HSE06+D3(BJ) gives SbAsSSe2 [C2/m, no. 12] (remark: doubtful: the cell and its end members may not have kept one structure) a ΔH_mix relative to Sb2SSe2 (R-3m) and As2SSe2 (R-3m) of 18.70 meV per atom.